Computed values

- CrV4 [R-3m], -3% uniaxial strain parallel to [0001]: r2SCAN avg. transverse strain ε_T 1.297 %
- AsGa3In3P5 [P3m1], -1% uniaxial strain parallel to [1-100]: r2SCAN avg. transverse strain ε_T 0.246 %
- Au2SbSn [P4/mmm], -1.6% uniaxial strain parallel to [110]: r2SCAN avg. transverse strain ε_T 0.298 %
- Ti2GaC MAX phase [P63/mmc], -1.2% uniaxial strain along [0001]: r2SCAN avg. transverse strain ε_T 0.217 %
- AgK5O2Se [P4/mmm], -2% uniaxial strain parallel to [001]: HSE06 avg. transverse strain ε_T 0.591 %
- Au2Cr [I4/mmm], -1.2% uniaxial strain parallel to [001]: PBEsol avg. transverse strain ε_T 0.481 %
- ordered Hf0.8Ti0.2SeTe [P3m1], -1.5% uniaxial strain parallel to [1-100]: r2SCAN+rVV10 avg. transverse strain ε_T 0.370 %
- PdTi5 [P4/mmm], +0.8% uniaxial strain parallel to [001]: r2SCAN avg. transverse strain ε_T -0.310 %
- 3R-indium monoselenide, -1% uniaxial strain parallel to [1-100]: HSE06+D3 avg. transverse strain ε_T 0.216 %
- MgZn4STe4 [I-4m2], +3% uniaxial strain along [110]: HSE06 avg. transverse strain ε_T -1.050 %
- niobium monosulfide [P-6m2], +1.5% uniaxial strain parallel to [1-100]: r2SCAN avg. transverse strain ε_T -0.374 %
- Cu3Zn4 [I4/mmm], +3% uniaxial strain parallel to [110]: r2SCAN avg. transverse strain ε_T -0.811 %
- CaYPd4Si2P2 [P4mm], +1% uniaxial strain along [110]: r2SCAN avg. transverse strain ε_T -0.341 %
- Bi3Sb2ScTe9 [P3m1], -0.5% uniaxial strain parallel to [11-20]: HSE06+D3 avg. transverse strain ε_T 0.158 %
- Cd2Pb3S3Te2 [R3m], +1.5% uniaxial strain parallel to [1-100]: HSE06 avg. transverse strain ε_T -0.493 %
- HfTi4N5 [I4/mmm], +0.75% uniaxial strain along [110]: r2SCAN avg. transverse strain ε_T -0.139 %